{"compound": "PF2 on the Si-terminated (110) surface of Mo5Si3", "method": "rev-vdW-DF2", "smallest bond length between P of the adsorbate and Mo of the surface [angstrom]": 2.35, "r(F–P) within the adsorbate [angstrom]": 1.60}
{"compound": "P2/Mo(321)", "method": "rev-vdW-DF2", "remark": "some starts fell apart, so it may be short-lived", "smallest bond length between P of the adsorbate and Mo of the surface [angstrom]": 2.44, "length of the P–P bond in the adsorbed state [angstrom]": 2.22}